First-principles data

## La4Ga2Pb3Ge3 (C2)
WC results
remark: doubtful: it includes the strain energy of another functional's geometry
ΔH_f: -0.5 eV/atom

## Mn₃CoSn₈ (P422, no. 89)
MACE-MPA-0 (machine-learned potential) results
ΔH_f: 0.0 eV/atom

## Au2Ag8InSn (Cm)
AM05 results
remark: doubtful: it includes the strain energy of another functional's geometry
ΔH_f: 0.0 eV/atom

## Si3P4 (Fd-3m)
MACE-MPA-0 (machine-learned potential) results
ΔH_f: 0.0 eV/atom